Simulation summary

ordered Mg0.25Cd0.25Zn0.5O (P3m1, #156) (ε_biax = +1.5% in the (0001) plane) was studied in MACE-MPA-0 (machine-learned potential), where its cell volume per atom equals 14 Å³ per atom.

LaBiAl2O6 (R32, #155) was studied in DFT (PBEsol), where its cell volume per atom equals 11 Å³ per atom.